Calculated properties

hexagonal intermetallic Mg2Rh (space group P-62m) by PET-OMat-S (machine-learned potential) → shear modulus (Hill average) 31.31 GPa, Young's modulus (Hill average) 82.95 GPa, elastic constant C11 135.9 GPa, elastic constant C12 63.10 GPa, elastic constant C13 56.11 GPa, elastic constant C33 98.79 GPa
cubic intermetallic ZrIr7 (space group Fm-3m), neutral hydrogen interstitial (H_i), Ir-rich environment, 32 atoms per supercell by HSE06 (remark: doubtful: it includes the strain energy of another functional's geometry) → formation energy 0.60 eV
monoclinic ordered Cs0.5Rb0.5BiS2 (space group C2), (100) face, slab thickness = 15.7 Å by LDA (remark: doubtful: it includes the strain energy of another functional's geometry) → surface energy 0.23 J/m²
trigonal titanium niobium aluminum carbide TiNb7Al4C4 (space group P3m1), germanium-on-carbon substitution (Ge_C) (site 2 of 4), with 6.25% germanium by r2SCAN → lattice constant a 3.120 Å, lattice constant c 27.90 Å, mean distance from the doped site to its 6 nearest neighbours 2.363 Å, change in volume per atom 1.590 %
Cd4HgSTe4 (space group R3m), Br substituting for S, 1 in 4 by optB88-vdW → substitution energy -0.06 eV
Hf2Zr2MoC5 (space group R3m), neutral C vacancy (site 1 of 5), 30-atom cell, from the pure elements by HSE06 (remark: doubtful: it includes the strain energy of another functional's geometry) → formation energy 0.96 eV
GaAl3N2SbAs (space group Cm) by PBEsol → density of states within about 0.4 eV of the Fermi level 0.265 states/eV per atom
tetragonal intermetallic RhCo2Pt (space group I-4m2), (100) face, slab thickness = 7.4 Å by r2SCAN → work function 4.69 eV
trigonal ordered Ga0.25Al0.75As0.75Sb0.25 (space group P3m1) by PBEsol → formation energy -0.29 eV per atom
trigonal TaMoS3Se (space group P-3m1), neutral tantalum-on-molybdenum antisite (Ta_Mo), 36-atom supercell by r2SCAN → density of states within about 0.4 eV of the Fermi level 0.403 states/eV per atom
triclinic Cu10In5B5Se18Br2 (space group P1), dopants close together by r2SCAN → interaction energy of the pair (negative for attraction) -0.623 eV
monoclinic intermetallic Mg2GaAl2 (space group P2/m), (001) face, slab thickness = 13.8 Å by vdW-DF → work function 3.97 eV